DFT results

| formula | symmetry | system | theory | HSE06 interlayer binding energy without van der Waals correction [meV Å⁻²] |
|---|---|---|---|---|
| barium tetrafluorostannate | No. 129 | scheme: MBD-FI, parts: layers | HSE06 without dispersion (on r2SCAN+rVV10's structures) | -1.0 |
| Ge2SiH | P1 | scheme: MBD-FI, parts: layers | HSE06 without dispersion (on r2SCAN+rVV10's structures) | -1.3 |
| YOBr | R-3m | scheme: MBD-FI, parts: layers | HSE06 without dispersion (on r2SCAN+rVV10's structures) | -2.2 |
| Ba5F6Sb2Te5 | No. 8 | scheme: MBD-FI, parts: layers | the tool for HSE06 with many-body dispersion | 5.5 |